DFT results

crystal; space group; system; method; remark; result; expt.
Pd2Sc2Sn; No. 127; (100) surface, 7.5 Å thick film; r²SCAN+SOC; -; calculated band gap 0.0 eV; -
MoS4V; -; neutral vacancy on the S sublattice (v_S) (next to 1 Mo and 2 V) in a sheet, 36-atom supercell, elemental reference states; LDA; doubtful: it includes the strain energy of another functional's geometry; defect formation enthalpy ΔHf 2.2 eV; -
In8Mg; No. 139; -; BEEF-vdW; without LO-TO splitting; highest-frequency Γ mode without LO–TO splitting 110 cm^-1; -
β-NOTa; -; Cr replacing Ta (Cr_Ta), 1 in every 8 substituted; N12; doubtful; calculated width of the largest electronic gap close to EF 0.466 eV; undoped NOTa (P21/c): band gap = 2.29 eV
La3RhAu; Cmcm; -; HSE06; doubtful: it includes the strain energy of another functional's geometry; heat of formation -0.7 eV/atom; -
CuPd2Ta; No. 139; (100) surface, 5.8 Å thick film; r²SCAN+SOC; -; N(E) within ~0.2 eV of EF 1.102 states/eV per atom; -
GaSiSn2Bi2; Pm; -; r2SCAN; -; B0 27 GPa; -
Al4GaY5; No. 123; -; r²SCAN+SOC; -; calculated band gap 0.0 eV; -
Ag2HfS2Te; C2/m; -; HSE06; -; mean interatomic distance between tellurium and its 6 nearest neighbouring atoms 3.009 angstrom; -
ilmenite NiO3Ti; No. 148; Mn replacing Ti (Mn_Ti), x_Mn = 7.14%; r2SCAN; not the ground state; "calculated width of the largest electronic gap close to EF 2.015 eV; calculated electronic gap between occupied and empty levels 2.015 eV"; -
Ga2In4P3Sb3; No. 1; -; SOGGA; -; N(E) within ~0.4 eV of EF 0.074 states/eV per atom; -
In2SbTi5; No. 139; (100) surface, 8.3 Å thick film; WC; doubtful: it includes the strain energy of another functional's geometry; surface energy γ 1.6 J m-2; -